| Compound | Space group | System | Functional | N(E) within ~0.4 eV of EF [states/eV per atom] |
|---|---|---|---|---|
| monoclinic Sc2Zr3C4 | C2/m, #12 | point defect Ta_Zr (6-fold site), 1 in every 9 substituted | vdW-DF3-opt2 | 0.373 |